| Formula | Symmetry | Case | Functional | Remark | Result |
|---|---|---|---|---|---|
| Al9CaSr2 | R-3m, #166 | neutral Al vacancy (site 3 of 3), supercell of 48 atoms | DFT-PBEsol | - | density of states within about 0.4 eV of the Fermi level 0.418 states/eV per atom |
| Cu4RhTa | F-43m, #216 | Ir substitutional on Rh, 1 out of 4 | DFT-HSE06 | - | density of states within about 0.4 eV of the Fermi level 0.199 states/eV per atom |
| PbTe3 | P4/nmm, #129 | Cl substitutional on Te (next to 6 Te), 1 out of 24 | DFT (LDA) | - | density of states within about 0.4 eV of the Fermi level 0.454 states/eV per atom |
| K2O6TaZr | Fm-3m, #225 | Sn substitutional on Zr, 1 out of 4 | DFT-PBEsol | - | density of states within about 0.4 eV of the Fermi level 0.489 states/eV per atom |
| Nb2CN | P-6m2 | As substituting for N (site 2 of 2), 1 in 12 | DFT-r2SCAN | - | density of states within about 0.4 eV of the Fermi level 0.488 states/eV per atom |
| CuPd7 | Fm-3m, #225 | Zn substitutional on Cu, 1 out of 4 | HSE03 | doubtful | density of states within about 0.4 eV of the Fermi level 1.017 states/eV per atom |
| Zr4V3N7 | R3m | Sc substituting for Zr (site 2 of 4), 8.33% Sc | DFT (LDA) | doubtful: the cells may differ in a second way, such as a distortion that only some of them made, so their differences needn't come from the stated change | density of states within about 0.4 eV of the Fermi level 0.548 states/eV per atom |
| AlPd3 | P4/mbm, #127 | - | DFT (LDA) | - | density of states within about 0.4 eV of the Fermi level 0.622 states/eV per atom |
| Cu15In4 | P4/mmm, #123 | Pb substitutional on In (site 1 of 2), with 25% lead | DFT-r2SCAN | - | density of states within about 0.4 eV of the Fermi level 0.306 states/eV per atom |
| cubic perovskite BaNbO3 | Pm-3m, #221 | Sb substitutional on Nb, 1 out of 7 | r2SCAN+SOC | - | density of states within about 0.4 eV of the Fermi level 0.222 states/eV per atom |
| HfIn7Pt12 | P-6m2, #187 | near configuration | DFT-HSE06 | - | density of states within about 0.4 eV of the Fermi level 0.195 states/eV per atom |
| Hf6CN | P-31c | Pb substituting for Hf, 1 in 24 | DFT-r2SCAN | - | density of states within about 0.4 eV of the Fermi level 0.609 states/eV per atom |
| Zr2Ni2P3 | P-1 | Pt substituting for Ni (site 1 of 2), 1 in 8 | DFT-r2SCAN | - | density of states within about 0.4 eV of the Fermi level 0.424 states/eV per atom |
| GeSi9Sn4 | Cm, #8 | - | HSE12s | - | density of states within about 0.4 eV of the Fermi level 0.138 states/eV per atom |
| Ag3Al2Cu2 | R3m, #160 | Rh substitutional on Cu (next to 6 Ag and 6 Cu), 1 out of 8 | DFT-r2SCAN | - | density of states within about 0.4 eV of the Fermi level 0.304 states/eV per atom |
| AuCuSn2 | P-1, #2 | Pd substitutional on Au (site 1 of 2), 1 out of 6 | DFT-r2SCAN | - | density of states within about 0.4 eV of the Fermi level 0.323 states/eV per atom |
| Ir2Nb3Ti3 | Pmm2, #25 | neutral Ti vacancy (site 2 of 2), supercell of 32 atoms | DFT-r2SCAN | - | density of states within about 0.4 eV of the Fermi level 0.859 states/eV per atom |
| La6RhSb2 | P31m | Bi substituting for Sb, 1 in 6 | DFT-PBEsol | - | density of states within about 0.4 eV of the Fermi level 1.177 states/eV per atom |
| Co8MoTaTi2 | Pmm2, #25 | vanadium substitutional on Ti (next to 12 Co, 2 Ta and 2 Ti), 1 out of 4 | r2SCAN+rVV10 | doubtful | density of states within about 0.4 eV of the Fermi level 1.025 states/eV per atom; spin polarisation near the Fermi level -17.19 %; net spin moment of the cell 25.77 μB; largest spin moment on one atom 1.643 μB |
| Mo2GaC MAX phase | P63/mmc | - | DFT-HSE06 | - | density of states within about 0.4 eV of the Fermi level 0.443 states/eV per atom |
| In6YZn | P4/mmm, #123 | - | OFR2 | - | density of states within about 0.4 eV of the Fermi level 0.492 states/eV per atom |
| Fe3NiPd4 | C2/m, #12 | Ag substitutional on Pd, 1 out of 16 | HSE03 | doubtful: the cells may be in different spin or electronic states, so their differences needn't come from the stated change | density of states within about 0.4 eV of the Fermi level 0.328 states/eV per atom; spin polarisation near the Fermi level -39.69 %; net spin moment of the cell 48.19 μB; largest spin moment on one atom 3.611 μB |
| AgAu6 | P4/mmm, #123 | Ni substitutional on Ag, 1 out of 4 | AM05 | - | density of states within about 0.4 eV of the Fermi level 0.314 states/eV per atom |
| B5CMo10 | Cmme, #67 | intermediate pair configuration | DFT-r2SCAN | - | density of states within about 0.4 eV of the Fermi level 0.517 states/eV per atom |
| C2SiTi3 | P6_3/mmc, #194 | La substitutional on Ti (6-fold site), with 5.56% lanthanum | DFT-r2SCAN | - | density of states within about 0.4 eV of the Fermi level 0.311 states/eV per atom |
| Pd3In | Pm-3m | - | DFT (LDA) | - | density of states within about 0.4 eV of the Fermi level 0.739 states/eV per atom |
| Ca3GeN | Pm-3m, #221 | neutral Ge-on-N antisite, supercell of 35 atoms | DFT-HSE06 | - | density of states within about 0.4 eV of the Fermi level 0.488 states/eV per atom |
| Ru11Rh3 | P3m1 | Cu substituting for Rh (site 2 of 3), 11.1% Cu | r2SCAN+SOC | doubtful: the differences between the cells may be largely numerical noise or rounding | density of states within about 0.4 eV of the Fermi level 0.921 states/eV per atom |
| ordered AlP0.5As0.5 | R-3m, #166 | neutral As-on-Al antisite (next to 6 As), supercell of 32 atoms | DFT-PBEsol | - | density of states within about 0.4 eV of the Fermi level 0.311 states/eV per atom |
| Sr3InO | Pm-3m | - | r2SCAN+D4 | - | density of states within about 0.4 eV of the Fermi level 0.629 states/eV per atom |
| AlMo4TiW2 | R-3m, #166 | Fe substitutional on Mo (next to 1 Al, 3 Ti and 4 W), 1 out of 16 | MS-B86bl | - | density of states within about 0.4 eV of the Fermi level 0.786 states/eV per atom |
| AuSr2Zn5 | P2_1/m, #11 | Pt substitutional on Au, 1 out of 4 | DFT-HSE06 | - | density of states within about 0.4 eV of the Fermi level 0.422 states/eV per atom |